First-principles data

C8H10O8 [P21/c, monoclinic] | r²SCAN+rVV10 | electron effective mass at 7° from the a axis: 1.6 m₀ | electron effective mass me* at 7° from the (001) normal: 19 m₀ | electron m* (∥ b): 44 m₀
C3H6N6O [P21/c, monoclinic] | r²SCAN+rVV10 | me* (6° from [001]): 13 m₀ | electron m* (∥ b): 13 m₀ | effective electron mass at 6° to the a* axis: 31 m₀
C14H20CoCuN4O12 [P-1, triclinic] | r²SCAN+rVV10 | conduction-band effective mass at 4° to the b direction: 2.9 m₀ | electron effective mass at 22° from the a axis: 8.3 m₀ | electron effective mass me* at 8° from the (001) normal: 25 m₀
TiF4 (titanium tetrafluoride) [P21/c, monoclinic] | r²SCAN+rVV10 | electron m* (∥ b): 2.8 m₀ | electron effective mass along c: 4.2 m₀
SrCa3Mn3TiO12 [Amm2, orthorhombic] | r²SCAN+U | effective electron mass in the a direction: 0.25 m₀ | electron effective mass along c: 0.66 m₀ | electron m* (∥ b): 0.66 m₀
K2Cd2Te2Se [C2/m, monoclinic] | r²SCAN+rVV10 | electron m* (∥ b): 0.20 m₀ | effective electron mass at 8° to the a* axis: 0.23 m₀ | me* (8° from [001]): 0.43 m₀
Gd3CmZr4O14 [R-3m, rhombohedral] | r2SCAN | conduction-band effective mass parallel to the ab plane: 0.76 m₀ | electron effective mass along c: 0.75 m₀
CaHo2S4 [Pnma] | r2SCAN | electron m* (∥ b): 0.27 m₀ | effective electron mass in the a direction: 0.58 m₀ | electron effective mass along c: 1.2 m₀
Cs2Ce2VSe6 [C2/m, monoclinic] | r²SCAN+rVV10 | electron m* (∥ b): 43 m₀
Ba2B2O5 [P21/c] | r2SCAN | electron effective mass me* at 5° from the (001) normal: 0.53 m₀ | electron m* (∥ b): 0.59 m₀ | electron effective mass at 5° from the a axis: 0.66 m₀
PaBrCl3 [C2/m, monoclinic] | r²SCAN+rVV10 | electron effective mass along c: 11 m₀ | electron m* (∥ b): 11 m₀ | effective electron mass along a*: 32 m₀
BiTi4S8 [C2, monoclinic] | r2SCAN | electron m* (∥ b): 0.51 m₀ | electron effective mass at 8° from the a axis: 8.1 m₀ | electron effective mass me* at 8° from the (001) normal: 28 m₀
CaMg5S6 [C2/m, monoclinic] | r2SCAN | effective electron mass at 4° to the a* axis: 0.44 m₀ | me* (4° from [001]): 0.45 m₀ | electron m* (∥ b): 0.55 m₀
BaGa2GeSe6 [P1] | r²SCAN+rVV10 | electron effective mass me* at 17° from the (001) normal: 0.47 m₀ | electron effective mass along an axis tilted 20 degrees from [110]: 1.2 m₀ | electron effective mass along an axis tilted 13 degrees from [1−10]: 3.3 m₀
C11H9FN2O5 [P-1, triclinic] | r²SCAN+rVV10 | electron effective mass along an axis tilted 3 degrees from [01−1]: 2.3 m₀ | electron effective mass along an axis tilted 9 degrees from [011]: 10 m₀ | effective electron mass at 2° to the a* axis: 39 m₀
C14H9F3N4O [P-1] | r²SCAN+rVV10 | conduction-band effective mass at 7° to the b direction: 2.5 m₀ | effective electron mass at 8° to the a* axis: 22 m₀